Y2Ni3Sn5 in No. 36 / DFT (r2SCAN) / formation energy per atom -0.5 eV atom⁻¹
Cs6HgO2 in No. 162 / rev-vdW-DF2 / formation energy per atom -0.8 eV atom⁻¹
AgCuGa2Te2Se2 in No. 5 / r2SCAN+rVV10 / formation energy per atom -0.4 eV atom⁻¹
cubic zirconium monoboride / DFT (r2SCAN) / formation energy per atom -0.4 eV atom⁻¹
NbMo3 in No. 225 / DFT (r2SCAN) / formation energy per atom -0.1 eV atom⁻¹
MnNi3Ga in No. 65 / DFT (r2SCAN) / formation energy per atom -0.3 eV atom⁻¹
Ca4ZnO5 in No. 87 / DFT (r2SCAN) / formation energy per atom -2.8 eV atom⁻¹
Cr2O(PO4) in C2/c / r2SCAN+U / formation energy per atom -2.3 eV atom⁻¹
MgZnNi3O8 in No. 160 / r2SCAN+U / formation energy per atom -1.2 eV atom⁻¹
Ba3W2O9 in No. 167 / hybrid DFT (HSE06) / formation energy per atom -2.7 eV atom⁻¹
PtIn6Ge2O9 in No. 225 / DFT (r2SCAN) / formation energy per atom -1.6 eV atom⁻¹
AlVO4 in P-1 / DFT (r2SCAN) / formation energy per atom -2.9 eV atom⁻¹
Sc2O in No. 166 / r2SCAN+rVV10 / formation energy per atom -2.1 eV atom⁻¹
potassium scandium tungstate in No. 12 / hybrid DFT (HSE06) / formation energy per atom -2.5 eV atom⁻¹
Mn2FeGe3 in No. 65 / DFT (r2SCAN) / formation energy per atom -0.1 eV atom⁻¹
Zr4N in No. 10 / DFT (r2SCAN) / formation energy per atom -0.8 eV atom⁻¹